DFT results

compound; symmetry; case; functional; remark; ΔE_f [eV]
PtNiSb4; P2/m; neutral Pt-on-Sb antisite (next to 2 Ni, 1 Pt and 1 Sb), 24-atom cell, from the pure elements; PBEsol; -; 1.3
Hg2CdTe3; Pmm2; neutral mercury vacancy defect (VHg) (site 3 of 3), 24-atom supercell, referenced to the pure elements; r2SCAN; doubtful; 1.8
Nb2Fe; I4/mmm; neutral Fe vacancy, 27-atom cell, Nb-rich; PBEsol; -; 1.7
Zr3CN; R3m; neutral nitrogen vacancy defect (VN), 35-atom supercell, referenced to the pure elements; PBEsol; -; 3.8
MnNb5; P4/mmm; neutral niobium vacancy defect (VNb) (next to 4 Mn and 10 Nb), 24-atom simulation cell, Nb-rich chemical potentials; PBEsol; -; 3.6
In5AsSb4; Cm; neutral In-on-Sb antisite (site 2 of 4), 30-atom cell, from the pure elements; r2SCAN+rVV10; doubtful; 1.5
Cu5AuPt2; I4/mmm; neutral copper vacancy defect (VCu) (next to 2 Au, 6 Cu and 4 Pt), 32-atom supercell, referenced to the pure elements; PET-OMat-S (machine-learned potential); -; 1.1
ordered PbS0.625Se0.125Te0.25; P2/m; neutral antisite selenium on the lead sublattice (SePb) (next to 4 S and 2 Te), 32-atom supercell, referenced to the pure elements; PBEsol; -; 1.8
Al4CuNi2Ir; Pmm2; neutral antisite copper on the iridium sublattice (CuIr) (next to 8 Al, 3 Cu and 3 Ir), 32-atom supercell, referenced to the pure elements; PBEsol; -; 1.3
Pt9Ti2Ge; P4/mmm; neutral antisite titanium on the platinum sublattice (TiPt) (site 2 of 4), 24-atom supercell, referenced to the pure elements; LDA; doubtful: it includes the strain energy of another functional's geometry; -0.1
Zn8Ni4Y; C2/m; neutral nitrogen interstitial defect (N_i), 26-atom supercell, referenced to the pure elements; optPBE-vdW; doubtful: it includes the strain energy of another functional's geometry; 0.4
ordered Hf0.75Zr0.25S0.5Se1.5; P1; neutral hafnium vacancy defect (VHf) (next to 2 S and 4 Se), 36-atom supercell, referenced to the pure elements; LDA; doubtful: it includes the strain energy of another functional's geometry; 7.1
PdPt8Ca2Sr; C2/m; neutral platinum vacancy defect (VPt) (7-fold site), 36-atom supercell, referenced to the pure elements; HSE06; doubtful: it includes the strain energy of another functional's geometry; 2.1
Zn2SrGeSi; I4mm; neutral antisite germanium on the silicon sublattice (GeSi), 25-atom supercell, referenced to the pure elements; PBEsol; -; -0.1
Y3Sc2In3N8; C2/m; neutral In vacancy (site 1 of 2), 32-atom cell, from the pure elements; r2SCAN; -; 5.6
stishovite (SiO2); P42/mnm; neutral oxygen self-interstitial (O_i), 24-atom simulation cell, O-rich chemical potentials; r2SCAN; -; 5.9